Calculated properties

Task: estimate the r2SCAN ΔSCF on r2SCAN+rVV10 geometries result for a C atom (in CHF2; bonded to H and 2 F, and to O of the surface) of reacted CF2 (turned into CHF2 (with H from the slab, on Hf and O)) on amorphous HfO2 with 6.7 OH groups/nm² (coverage 0.84 per nm²) (remark: not checked against measurements; one small patch, and a learned potential made the glass; other products may be lower).
Answer: C 1s chemical shift referenced to the carbon atom bonded to 2 F in the free CF2 molecule -3.13 eV, C 1s binding-energy shift excluding final-state relaxation, relative to C coordinated to 2 F in gaseous CF2 -0.71 eV and screening contribution to the C 1s binding energy shift with respect to C bound to 2 F atoms in gaseous CF2 -2.42 eV

Q: What does HSE06 ΔSCF on r2SCAN+rVV10 geometries give for a C atom (in a molecule with no bond to the surface; bonded to 2 H, C and S; one of 2 alike) of intact adsorbed Et2S on OH-terminated α-cristobalite SiO2(101) bearing 4.9 single Si–OH groups per square nanometer (coverage 0.61 per nm²) (remark: not checked against measurements)?
A: The core-level C 1s binding-energy shift (relative to C bonded to 2 H, C and S in gaseous Et2S) is -0.33 eV.